Calculated properties

## GeHgS (Pmmn)
G0W0@r2SCAN results
Fermi-level band narrowing in r2SCAN-based single-shot GW: -15 %
occupied band width W_occ (G0W0 starting from r²SCAN): 9.90 eV
G_0W_0(r²SCAN) QP spectral weight Z at the Fermi energy: 0.756